Simulation summary

## rhombohedral BaIn2Sb2 (R-3m)
r2SCAN+rVV10 results
Fermi-level density of states: 0.004 per eV per atom

## tetragonal GdPt2InSi (P4/nmm)
r²SCAN results
EFG Vzz (Gd): 10.3 ×10²¹ V/m²
EFG asymmetry parameter η at the Gd site: 0.01
absolute value of the nuclear quadrupole coupling constant of gadolinium: 318 MHz
highest Gd NQR frequency: 159 MHz
EFG Vzz (In): -5.27 ×10²¹ V/m²
EFG asymmetry parameter η at the In site: 0.05

## orthorhombic Ta6Mo5Si (Immm)
r²SCAN results
intensity reflection coefficient at 450 nm: 54 %
intensity reflection coefficient at 550 nm: 56 %
intensity reflection coefficient at 633 nm: 59 %
intensity reflection coefficient at 650 nm: 60 %

## cubic Na2WO4 (Fd-3m)
r²SCAN results
pressure derivative of the band gap: 16.9 meV/GPa
theoretical band-gap deformation potential dE_g/d ln V: -1.02 eV
theoretical aV (lowest direct gap): -1.06 eV
K: 60.3 GPa

## monoclinic LaCu2As2O4Te2 (C2/m)
r²SCAN results
Im ε_inter at ħω = 3 eV: 3.7
Im ε_inter at ħω = 5 eV: 6.7

## rhombohedral Au2SbSe (R-3m)
r²SCAN results
real dielectric function ε1(633 nm): -12
ε2 at 633 nm: 20

## orthorhombic CuHg2InS4 (Pmn21)
r²SCAN results
absolute value of the nuclear quadrupole coupling constant of indium: 37.4 MHz
highest In NQR frequency: 6.17 MHz

## orthorhombic C2H5Li2NO6S (Pna21)
r2SCAN+rVV10 shifted to the HSE06 gap results
refractive index extrapolated to infinite wavelength: 1.57
ε∞: 2.46
n at 589 nm: 1.58
zero-frequency electronic birefringence Δn(0): 0.078
Δn(589 nm): 0.083
Abbe number Vd: 76